Computed values

DFT-r2SCAN predicts that Li2Pr2Ge3 (space group Cmcm) has a lightness (L*) of 75, an a* (CIELAB colour) of -1, a CIE b* of 3 and a chroma C* of 3.
DFT-r2SCAN predicts that cubic Pd4CuSe8 (space group #216) has a second-order elastic constant C11 of 79.3 GPa, a second-order elastic constant C12 of 50.0 GPa and a second-order elastic constant C44 of 27.8 GPa.
DFT-r2SCAN gives Tb2Mn3Si5 (space group P4/mnc) (remark: metallic, and in good metals electrons carry most of the heat) a Pugh ratio (K/G) of 1.17, a longitudinal speed of sound of 5.85 km/s, a speed of sound (transverse waves) of 3.70 km/s, a mean sound velocity vm of 4.07 km/s, a TD of 485 K and a κph,min of 1.2 W/(m K).
DFT-r2SCAN gives hexagonal ZnNi2Ce (space group #194) a cerium 5d occupation number per atom of 2.8, an occupied Ce 5d band centre relative to EF of -2.63 eV, a cerium 4f occupation number per atom of 1.1, an occupied Ce 4f band centre relative to EF of -0.75 eV, a nickel 3d occupation number per atom of 8.9 and an occupied Ni 3d band centre relative to EF of -2.06 eV.
DFT-r2SCAN gives tetragonal IrCo4 (space group #87) a R(450 nm) of 58 %, a R(550 nm) of 64 %, a R(633 nm) of 62 % and a R(650 nm) of 63 %.
DFT-r2SCAN gives HfNi9Ge2 (space group P4/mmm) a magnitude of the Ge quadrupole coupling constant of 1.06 MHz and a Ge NQR frequency ν_NQR (highest line) of 0.177 MHz.
DFT-r2SCAN gives K2Ga2O(BO3)2 (space group P321) a CBM effective mass of 0.52 m0.
DFT-r2SCAN predicts that hexagonal GaIrMg (space group #187) has a Fermi-level DOS projected onto Ir 5d orbitals (per eV per Ir atom) of 0.39, a Fermi-level DOS projected onto Ga 4s orbitals (per eV per Ga atom) of 0.073 and a Fermi-level DOS projected onto Ga 4p orbitals (per eV per Ga atom) of 0.29.